Relaxed structures from a DFT study of the reaction H2S(g) → SH* + H* (dissociative adsorption) at neighbouring atoms of two dimers in one row (bare Ge and bare Ge) on clean Ge(001)-2×1

They can include metastable forms and reference structures, such as a clean host or a free molecule. Learned potentials proposed many of the starting structures, and made any amorphous part.

A slab (Ge112H34S), relaxed in r2SCAN+rVV10 with the first 64 atoms held:
147
Lattice="16.001 0 0 0 16.001 0 0 0 25" pbc="T T F"
H 2 0.829 6
H 6 0.829 6
H 10.001 0.829 6
H 14.001 0.829 6
H 2 3.171 6
H 6 3.171 6
H 10.001 3.171 6
H 14.001 3.171 6
H 2 4.829 6
H 6 4.829 6
H 10.001 4.829 6
H 14.001 4.829 6
H 2 7.171 6
H 6 7.171 6
H 10.001 7.171 6
H 14.001 7.171 6
H 2 8.83 6
H 6 8.83 6
H 10.001 8.83 6
H 14.001 8.83 6
H 2 11.172 6
H 6 11.172 6
H 10.001 11.172 6
H 14.001 11.172 6
H 2 12.83 6
H 6 12.83 6
H 10.001 12.83 6
H 14.001 12.83 6
H 2 15.172 6
H 6 15.172 6
H 10.001 15.172 6
H 14.001 15.172 6
Ge 2 2 7
Ge 6 2 7
Ge 10.001 2 7
Ge 14.001 2 7
Ge 2 6 7
Ge 6 6 7
Ge 10.001 6 7
Ge 14.001 6 7
Ge 2 10.001 7
Ge 6 10.001 7
Ge 10.001 10.001 7
Ge 14.001 10.001 7
Ge 2 14.001 7
Ge 6 14.001 7
Ge 10.001 14.001 7
Ge 14.001 14.001 7
Ge 0 2 8.414
Ge 4 2 8.414
Ge 8.001 2 8.414
Ge 12.001 2 8.414
Ge 0 6 8.414
Ge 4 6 8.414
Ge 8.001 6 8.414
Ge 12.001 6 8.414
Ge 0 10.001 8.414
Ge 4 10.001 8.414
Ge 8.001 10.001 8.414
Ge 12.001 10.001 8.414
Ge 0 14.001 8.414
Ge 4 14.001 8.414
Ge 8.001 14.001 8.414
Ge 12.001 14.001 8.414
Ge 4.057 0.002 9.82
Ge 7.985 0.003 9.822
Ge 12.057 0.001 9.826
Ge 15.983 0 9.826
Ge 4.015 3.999 9.825
Ge 7.941 4.001 9.825
Ge 12.017 3.996 9.82
Ge 15.944 3.999 9.82
Ge 4.06 7.999 9.822
Ge 7.981 8 9.823
Ge 12.05 8.001 9.826
Ge 15.987 8.001 9.826
Ge 4.014 12.001 9.825
Ge 7.954 11.999 9.828
Ge 12.021 12.001 9.822
Ge 15.942 12.002 9.823
Ge 2.029 0 11.144
Ge 10.024 -0.001 11.149
Ge 1.97 4.001 11.146
Ge 9.978 3.997 11.142
Ge 2.031 8 11.147
Ge 1.97 11.999 11.147
Ge 10.02 8 11.151
Ge 9.991 11.991 11.155
Ge 6.024 0.01 11.32
Ge 5.971 4.003 11.33
Ge 13.976 3.993 11.318
Ge 6.022 7.993 11.328
Ge 14.022 8.004 11.323
Ge 5.977 12 11.321
Ge 13.976 12.01 11.328
Ge 14.024 15.999 11.333
Ge 1.999 2 12.534
Ge 9.998 2 12.541
Ge 2.003 6 12.538
Ge 9.963 5.995 12.517
Ge 2 9.999 12.54
Ge 9.978 9.992 12.537
Ge 1.999 14.002 12.534
Ge 10.024 13.997 12.522
Ge 5.994 2.003 12.791
Ge 14.004 2.002 12.789
Ge 6.001 5.995 12.798
Ge 14.021 5.996 12.769
Ge 5.977 10.002 12.778
Ge 14.012 10.004 12.782
Ge 5.979 14.008 12.77
Ge 13.989 14.005 12.803
Ge 3.909 1.875 14.13
Ge 11.918 1.871 14.132
Ge 0.087 2.129 14.13
Ge 8.077 2.151 14.139
Ge 0.089 5.87 14.131
Ge 8.104 5.879 14.099
Ge 11.919 6.044 14.072
Ge 3.916 6.135 14.135
Ge 3.91 9.869 14.139
Ge 8.076 10.014 14.075
Ge 11.909 10.002 14.083
Ge 0.086 10.13 14.132
Ge 0.083 13.872 14.127
Ge 8.082 13.984 14.072
Ge 3.908 14.134 14.133
Ge 11.888 14.114 14.12
Ge 0.984 -0.001 14.916
Ge 9.038 0.055 14.934
Ge 3.013 4.006 14.917
Ge 10.971 3.971 14.926
Ge 0.986 8.001 14.918
Ge 3.013 12.002 14.918
Ge 8.67 7.964 15.273
Ge 8.784 11.998 15.331
Ge 11.293 12.036 15.306
Ge 11.214 8.014 15.368
Ge 3.376 0.005 15.747
Ge 0.621 3.999 15.745
Ge 8.588 4.027 15.741
Ge 0.621 12.004 15.743
Ge 11.421 15.994 15.732
Ge 3.379 7.999 15.758
H 8.218 12.024 16.76
S 7.736 8.078 17.312
H 7.953 6.779 17.595
